Calculated properties

La2Ni2GeP in P-6m2 was studied in HISS, where its theoretical VBM–CBM gap equals 0.00 eV. Within optB88-vdW, Sc2Zr2FeRuCo2 in I4mm is found to have an average volume per atom of 15.9 Å³/atom. Within r²SCAN, Cs2CdSe2 in Ibam is found to have an average volume per atom of 39.1 Å³/atom. In2Al4P3As3 in P3m1 (+2% biaxial strain in the (0001) plane, other dimensions held) was studied in HSE, where its ⟨dNN⟩ equals 2.457 Å, its minimum distance from Al to its nearest neighbors equals 2.373 Å and its first-shell Al bond distance (max.) equals 2.509 Å. Within GGA-PBEsol, Ba2Zn4Bi3P in C222 (+1.5% biaxial strain in the (001) plane) is found to have a lowest zone-centre optic mode frequency (negative when imaginary) of 36.29 cm⁻¹. Within GGA-PBEsol, TaIr2Ga in I4/mmm is found to have a theoretical VBM–CBM gap of 0.00 eV. IrPt in Pmma was studied in GGA-PBEsol, where its ρ equals 21.99 g/cm3, its ⟨dNN⟩ equals 2.695 Å, its unit-cell parameter a equals 4.541 Å, its unit-cell parameter b equals 2.738 Å, its c lattice constant equals 4.704 Å and its average Ir-site bond length (12 nearest neighbors) equals 2.742 Å. Within r²SCAN, AcHgO6I in P312 (-1.5% biaxial strain in the (0001) plane) is found to have a theoretical Eg (direct) of 2.214 eV.